We ran DFT (r2SCAN) on Ca:HfO2, tetragonal P42/nmc, 3.12% cation-site substitution with 1.56% compensating and 1.56% additional uncompensated O-site vacancies (fully relaxed Hf31CaO62 supercell, one special quasi-random structure) (remark: not checked against measurements; the tetragonal cell is distorted, and is tetragonal only on average) and found that its minimum pseudocubic lattice parameter is 5.073 Å, its intermediate-length cell edge in the pseudocubic setting is 5.083 Å and its longest edge of the pseudocubic cell is 5.187 Å.
When the reaction H* + H* → H2(g) (recombinative desorption) at the two atoms of one dimer (Ge-H and Ge-H) on H-covered Si0.5Ge0.5(001)-2×1, strained to the lattice of Si (−2.0%) (2.36 nm² cell) is calculated with transition-state theory on r2SCAN+rVV10 (remark: this method missed its lab check on barriers; a higher saddle may lie on the way; one random arrangement of the alloy; other bonds change too; the surface rearranged as it relaxed), the log10 of k in 1/s for the activated step at a temperature of 400 °C is -2.5, the log10 of k in 1/s for the activated step at a temperature of 600 °C is 1.2, the log10 of k in 1/s for the activated step at a temperature of 800 °C is 3.6 and the log10 of k in 1/s for the activated step at a temperature of 1000 °C is 5.2.
When gaseous SiH3(StBu) (name: (tert-butanethiolato)silane) is calculated with r2SCAN-D4//ωB97X-D3(BJ) (remark: not checked against measurements), the IE_v is 8.70 eV and the adiabatic IE is 8.45 eV.
When the gas-phase reaction Hf(OMe)4(CO) → Hf(OMe)4 + CO is calculated with PBE0-D3(BJ), the Hf-C bond length to the leaving ligand in the reactant is 2.897 Å, the total Wiberg-Mayer bond order to the leaving ligand is 0.15, the relaxed stretching force constant of the bond being broken is 4 N/m, the QTAIM charge of the leaving ligand in the reactant is 0.00 e and the vertical electronic dissociation energy (unrelaxed fragments) is 18 kJ mol⁻¹.
When the gas-phase dissociative ionization e⁻ + SeMe(NHMe) → SeMe + NHMe⁺ (rearranged) + 2 e⁻ is calculated with r2SCAN-D4//ωB97X-D3(BJ) (remark: not checked against measurements), the 0 K thermochemical threshold energy is 8.22 eV.
We ran DD-RSH-CAM on Ag on Ti's site in rutile TiO2 [P42/mnm] and found that its FWHM at 300 K of the luminescence from hole capture by a centre of charge -3 is 0.67 eV.
When C substituting for Si next to B substituting for Si in beta-silicon nitride (charge 0, C1 symmetry, local vibrational mode: the 3rd highest of 5, in a phonon gap) is calculated with DFT (r2SCAN) (remark: its lab check passed, but had no case like this), the vibrational frequency in the harmonic approximation is 825 1/cm and the harmonic LVM frequency for ¹⁰B instead of ¹¹B at the defect B site is 829 1/cm.
We ran LAK on r2SCAN geometries on an O atom (bonded to 1 In and 2 Ga; 3.25 Å from the defect) at an O vacancy (charge +2; the missing O was bonded to 1 Ga and 2 Zn; nearest metals Zn at 2.2 Å, Zn at 2.4 Å, Ga at 2.5 Å, Ga at 2.7 Å and Ga at 2.7 Å) in amorphous phase of InGaZnO4 (270 K/ps quench) (remark: such values missed their lab check; a learned potential made the glass; includes a lasting rearrangement of the glass) and found that its C_Q(¹⁷O) is 3.66 MHz.
We ran DFT (r2SCAN) on the 90° Lomer dislocation in indium arsenide (InAs) [F-43m] (Burgers vector 1/2⟨110⟩, line along ⟨110⟩, glide plane (001), core structure: 5/7 ring, dipole array with cores 21 Å apart) (remark: not checked against measurements; the cell has little or no gap, so it may not be converged; the crystal between the cell's cores is strongly sheared) and found that its minimum bond angle at the In core is 98 ° and its upper limit of the bond-angle range at the In core is 133 °.
When one molybdenum adatom on a 1×1 commensurate rhodium overlayer two atomic layers thick on Ir(111) is calculated with transition-state theory on r2SCAN+rVV10 with PBEsol's prefactor (remark: not checked against measurements; the slab's magnetism may be an artefact; the added element's arrangement is assumed), the surface-diffusion hop rate per path, lowest-barrier direction, 25 °C is 8100 s⁻¹, the surface-diffusion hop rate per path, lowest-barrier direction, 100 °C is 440000 s⁻¹, the surface-diffusion hop rate per path, lowest-barrier direction, 250 °C is 4.2e+07 s⁻¹ and the surface-diffusion hop rate per path, lowest-barrier direction, 400 °C is 5.2e+08 s⁻¹.
We ran DFT (PBEsol) on the polar Pca2₁ phase of ZrO2 with 6.25 cat.% In and 6.25 cat.% Nb (fully relaxed Zr28In2Nb2O64 supercell, one special quasi-random structure) and found that its one third of the trace of the static dielectric tensor at fixed strain is 27.0, its εaa(0) at fixed strain, a being the long axis is 23.1, its static relative permittivity εr along the b axis at constant strain is 29.6 and its static k value along the polar c axis at fixed strain is 28.3.
When the reaction O-H* + AlMe2(OiPr) → O-AlMe(OiPr)* + CH4 (AlMe2(OiPr) = isopropoxodimethylaluminium) on O-covered TiN(111) (1 ML O in the sites the next N layer would occupy), 1/3 of the O carrying H (A = 0.93 nm² per cell) is calculated with RPBE//r2SCAN+rVV10 (remark: not checked against measurements), the reaction energy including product desorption, relative to the separated reactants is -1.78 eV.
We ran transition-state theory with Eckart tunneling on CCSD(T)//ωB97X-D3(BJ) on the silyl-transfer reaction InCl3 + SiH4 → In(SiH3)Cl2 + HCl in the gas phase (remark: not checked against measurements; its basis overbinds saddles with such heavy atoms, so the barrier is probably too low) and found that its log₁₀ of the second-order rate constant (cm³ molecule⁻¹ s⁻¹) in the infinite-pressure limit at 100 °C is -31.8, its log₁₀ of the second-order rate constant (cm³ molecule⁻¹ s⁻¹) in the infinite-pressure limit at 200 °C is -27.8, its log₁₀ of the second-order rate constant (cm³ molecule⁻¹ s⁻¹) in the infinite-pressure limit at 300 °C is -25.1 and its log₁₀ of the second-order rate constant (cm³ molecule⁻¹ s⁻¹) in the infinite-pressure limit at 400 °C is -23.1.
When the reaction Zr* + 4 F* + pyridine(g) → Zr vacancy + ZrF4(py)(g) (py = pyridine) at a top Zr atom (originally bonded to already come out onto the surface, 6.4 Å from its site, and has 6 F) on m-ZrO2(-111) fluorinated to 18.0 F per nm² (surface: rebuilt, cell area: 1.33 nm²) is calculated with rev-vdW-DF2//r2SCAN+rVV10 (remark: not checked against measurements; the surface has many rebuilt forms, and lower ones may exist; the surface is metastable, as it has a lower form), the overall reaction energy per removed atom is 1.01 eV.
When the reaction Y(acac)2* + F* + Sn(acac)2(g) → Y(acac)3* + SnF(acac)(g) at a top Y atom (originally bonded to 8 F) on YF3 (010) surface (surface area of 1.66 nm² per cell) is calculated with r2SCAN+rVV10 (remark: not checked against measurements; a state may be metastable), the reaction energy of ligand uptake is 0.20 eV.
We ran r2SCAN+rVV10 on the reaction Ru(EtCp)* + H2 → RuH(EtCp)* + H* (with that H on an atom that held the fragment) on methylated amorphous SiO2 (a model of SiOCH), with 2.8 Si-CH3 and 1.4 OH per nm², carrying the product of O-H* + Ru(EtCp)(dmpd) → O-Ru(EtCp)* + Hdmpd (A = 1.45 nm² per cell) (remark: one patch of a glass that a learned potential made; the precursor's own reaction is doubtful; the slab may have a lower form) and found that its dTS(H–O) of the bond formed in the reaction is 1.17 Å, its dTS(Ru–H) of the bond formed in the reaction is 1.76 Å, its H-H distance at the transition state, for a bond that the reaction breaks is 1.14 Å, its lower bound for the imaginary normal-mode frequency of the first-order saddle point is 926 1/cm and its zero-point correction to the activation energy measured from the separated reactants is 0.07 eV.
We ran scalar-relativistic r2SCAN on a free pair of neutral copper and platinum atoms (spin-polarized (unrestricted), lowest state found) and found that its ⟨S²⟩ at 1.4 Å is 0.75, its ⟨S²⟩ at 1.5 Å is 0.75, its ⟨S²⟩ at 1.6 Å is 0.75, its ⟨S²⟩ at 1.8 Å is 0.76, its ⟨S²⟩ at 2 Å is 0.76 and its ⟨S²⟩ at 2.2 Å is 0.76.
We ran ωB97M-V//ωB97X-D3(BJ) on the gas-phase dissociative electron attachment e⁻ + PH(OMe) → P(OMe) + H⁻ (remark: not checked against measurements) and found that its 0 K thermochemical threshold energy is 2.40 eV.
When the gas-phase proton-transfer reaction ScBr3 + HCOOH → Sc(HCOO)Br2 + HBr is calculated with CCSD(T)//ωB97X-D3(BJ) (remark: the same calculation in ωB97M-V missed its lab check on activation energies; the saddle lies below the separated products; its basis overbinds saddles with such heavy atoms, so the barrier is probably too low), the enthalpy barrier at 298 K with respect to the free reactants on the singlet potential energy surface is -70.5 kJ mol⁻¹.
We ran LAK on r2SCAN geometries on a Ga atom (bonded to 5 O at 1.85 to 2.15 Å) (the higher in coupling of 2 such) in amorphous form of Ga2O3 (sample 2, generated by quenching, no defect introduced) (remark: such values missed their lab check; a learned potential made the glass) and found that its C_Q (e²qQ/h) of ⁷¹Ga is -11.0 MHz.
When oxygen vacancy with incorporated nitrogen near the interface between amorphous HfO2 and the amorphous InGa3Zn2O8 beneath it (distance from interface 1 into the amorphous InGa3Zn2O8: 2.5 Å) is calculated with HISS (remark: one site in one model; the glass itself may hold the carrier; includes a wider rearrangement of the stack; its depth differs with its charge; the same calculation in HSE06 missed its lab check), the +4/+1 CTL referenced to the VBM of amorphous InGa3Zn2O8 is 2.85 eV.
We ran harmonic transition-state theory on optB88-vdW//rev-vdW-DF2 on the reaction Rh(Me-amd)* + H* → Rh* + HMe-amd* on Al/Rh-terminated RhAl(110) (HMe-amd: N,N'-dimethylacetamidine, Me-amd: N,N'-dimethylacetamidinate) (remark: the same calculation in rev-vdW-DF2 missed its lab check on barriers; the saddle is only one stage's, and another may be higher; a lower path, on which other bonds change too, may exist; DFT didn't follow the whole path) and found that its log10(kf/s⁻¹) at 200 °C, per site at unit coverages is -0.8, its log10(kf/s⁻¹) at 300 °C, per site at unit coverages is 1.7, its log10(kf/s⁻¹) at 400 °C, per site at unit coverages is 3.4 and its log10 of the reverse rate constant in s⁻¹ at 300 °C, per site at unit coverages is 7.3.
We ran a collision-limit estimate on PBE0-D3(BJ) on the gas-phase reaction Co(thd)3 → Co(thd)2 + thd (thd: 2,2,6,6-tetramethyl-3,5-heptanedionato) (remark: not checked against measurements; the functionals disagree widely) and found that its log10 of the upper limit to the high-pressure-limit rate constant (s⁻¹) at 200 °C is 2.5, its log10 of the upper limit to the high-pressure-limit rate constant (s⁻¹) at 300 °C is 6.2 and its log10 of the upper limit to the high-pressure-limit rate constant (s⁻¹) at 400 °C is 8.8.
When the gas-phase ligand exchange SiH2Cl2 + SiH3N(CH3)2 → SiHCl2N(CH3)2 + SiH4 is calculated with CCSD(T)//ωB97X-D3(BJ) (remark: not checked against measurements; part of the path wasn't followed, so the barrier may be higher), the enthalpy barrier at 298 K with respect to the free reactants on the singlet potential energy surface is 72.7 kJ mol⁻¹.